We ran PET-OMat-S+D3(BJ) (machine-learned potential) on K$_5$AgAs$_2$ (space group R-3m) and found that its lowest zone-centre optic mode frequency (negative when imaginary) is 51.42 cm-1.
When Ti4InC2O (space group P-6m2) is calculated with PBEsol, the lowest zone-centre optic mode frequency (negative when imaginary) is 82.66 cm-1.
When C2H10N2O5 (space group P21212) (at 2 GPa) is calculated with r2SCAN+D3(BJ), the lowest zone-centre optic mode frequency (negative when imaginary) is 67.74 cm-1.
When InAl$_2$P$_2$Bi (space group Imm2) is calculated with PET-OMAD-S (machine-learned potential), the lowest zone-centre optic mode frequency (negative when imaginary) is 45.16 cm-1.